First-principles data

crystal & symmetry & system & theory & remark & result & lab value \\
\hline
Zr$_2$TaSi$_2$(100) surface & P4/mbm & 10.2 Å thick & r²SCAN & - & ⟨d$_{NN}$⟩ 2.594 Å; height difference between the highest and lowest nuclei in the film 9.016 Å; closest atom–atom distance 2.438 Å & - \\
MgSnO$_3$ & Cmcm & - & DD-RSH-CAM & - & calculated VBM–CBM gap 5.15 eV & MgSnO3 (phase not stated): optical gap = 3.38 eV (film, direct allowed, spray-deposited from 1:1 Mg:Sn solution, annealed at 500 C, Tauc plot) \\
PdCuZnAl & P4mm & - & MACE-MPA-0 (machine-learned potential) & - & V/N 13.8 A^3/atom & - \\
CaCu$_4$Zn$_4$(101) surface & I4/m & 7.6 Å thick & DFT-LDA & doubtful: it includes the strain energy of another functional's geometry & E$_{surf}$ 1.36 J/m2 & - \\
Al2CS & I-42d & As substituting for S, 1 in 10 & r²SCAN & - & total spin magnetic moment of the cell 1 Bohr magnetons; largest local magnetic moment (spin contribution) 0.277 Bohr magnetons & - \\
HfCu2Si2 & I4/mmm & Zn substituting for Si, 1 in 10 & r2SCAN+SOC & - & density of states within about 0.4 eV of the Fermi energy 0.199 states/eV per atom & - \\
FeCo3Ga2 & P4/mmm & (110) surface, 4.0 Å film & HSE & - & calculated VBM–CBM gap 0.00 eV & - \\
Lu$_2$ZrO$_5$ & Cmcm & - & r2SCAN+D3(BJ)-ATM & - & V/N 14.9 A^3/atom & - \\
Pb$_5$SnTe$_6$ & P2/m & substitutional S on the Te site (site 2 of 4), on 1 of 12 sublattice sites & GGA-PBEsol & - & energy of substitution -0.11 eV & - \\
stannite Cu$_2$HgSiTe$_4$ & - & substitutional Pt on the Cu site, on 1 of 8 sublattice sites & r²SCAN & - & energy of substitution 0.71 eV & - \\
Pd$_8$Ga$_2$Ge & Immm & - & PET-OMAD-S (machine-learned potential) & - & bulk modulus 164 GPa & - \\
RuRh2 & I4/mmm & (001) surface, 17.0 Å film & GGA-PBEsol & - & E$_{vac}$ − E$_F$ 4.96 eV & - \\